First-principles data

Al(CH3)2 adsorbed on Al-terminated γ-TiAl(110) precovered with 8.8 Cl per nm², 1.37 nm² of surface per periodic cell
functional: rev-vdW-DF2
remark: the surface itself rearranges; the layer rearranges into a lower form than its reference; the search may have missed a lower arrangement of the layer; may include a further rebuilding of the surface; the layer is metastable
max. Al-C bond length (adsorbate): 1.96 angstrom
internal C-H bond length of the adsorbate: 1.10 angstrom